Computed values

With r²SCAN+rVV10, we obtain for Hf<sub>0.5</sub>Zr<sub>0.5</sub>O<sub>2</sub> + 9.38 at.% Mn (cation basis), orthorhombic Pbca, antipolar, with 4.69% of O sites empty to balance the dopant charge (stress-free, one quasi-random Zr15Hf14Mn3O61 cell) (remark: not checked against measurements) a computed band gap (counting any defect levels) of 1.9 eV.
Calculations on P on N's site next to a vacancy of N in wurtzite GaN (space group P63mc) (in its lowest form at each charge) with HSE06 (remark: not checked against measurements) yield a lowest principal value of the elastic dipole (positive if it expands the crystal) (charge 0) of 10.0 eV, a middle principal value of the elastic dipole (positive if it expands the crystal) (charge 0) of 11.4 eV and a highest principal value of the elastic dipole (positive if it expands the crystal) (charge 0) of 23.5 eV.
Calculations on interstitial H in C (space group Fd-3m) (charge 0, spin 1/2, about D3d symmetry, nucleus: C with 4 C at 1.54 to 1.56 Å, 2.53 Å from the atom with the most spin, mean of 12 alike) with r²SCAN on HSE06 geometries yield a net spin on the atom (in its Voronoi cell) of 0.005 electrons.
With transition-state theory on rev-vdW-DF2//r²SCAN+rVV10, we obtain for the reaction O-H* + Si2H6 → O-SiH2(SiH3)* + H2 on amorphous SiO<sub>2</sub> with 4.1 OH per 100 Å² of surface (1.45 nm² cell, gas at 10 Pa) (remark: not checked against measurements; one patch of a glass that a learned potential made; the slab has a lower form) a log10 of the rate constant of desorption of the gaseous product in s⁻¹ (250 °C) of 12.5.